Computed values

formula  symmetry  system  measured  method  remark  result
monoclinic CoCu10Ni  C2/m, No. 12  -  -  r2SCAN  -  volume 11.4 Å³ per atom
alpha′-CoFe  -  (110)-plane biaxial strain: +2.4%  -  PBEsol  -  lowest optical phonon at the zone centre (negative if imaginary) 224.7 cm⁻¹
Mo3Rh2Pt  P4/mmm  -  -  OFR2  -  formation energy -0.23 eV per atom
In3AlPAs3  R3m  +1.5% uniaxial strain along [1-100]  -  r2SCAN+D4  -  calculated smallest direct gap 0.718 eV
monoclinic Ba3Pb2S8Sr  C2, No. 5  -  -  HISS  -  calculated band gap 3.18 eV
Nb2Ru3In  P4/mmm  -  -  PET-MAD-S 1.6 (machine-learned potential)  -  lowest optical phonon at the zone centre (negative if imaginary) 83.43 cm⁻¹
ζ′-Au5Sn  -  -  band gap 0 eV (a metal, no gap)  HISS  -  calculated band gap 0.00 eV
tetragonal Ca2NPSr  P4/mmm, No. 123  -  -  r2SCAN  -  lowest optical phonon at the zone centre (negative if imaginary) -63.97 cm⁻¹
CuAu-ordered copper gallium disulfide  P-4m2, No. 115  -  CuGaS2 (gallite, I-42d): bulk modulus 96 GPa (isothermal, static compression)  PBEsol  -  bulk modulus 88 GPa
K2CsSbO4  I-4  -  -  PBEsol+D3  -  formation energy -1.61 eV per atom
tetragonal AlCd2LiSe4  I-42m, No. 121  -  -  PBEsol  without LO-TO splitting  highest zone-center phonon frequency 352 cm⁻¹
Hf4C  Pm-3m  -  -  r2SCAN  -  formation energy -0.31 eV per atom